First-principles data

1. P at the Σ3 (112)[1-10] symmetric tilt grain boundary in fcc Cu, most stable site, one solute atom per 0.63 nm²: r2SCAN meta-GGA closest P-Cu separation at the solute atom 2.38 angstrom, P solute charge from Bader analysis -0.59 e, Voronoi volume of the P solute 10.7 Å3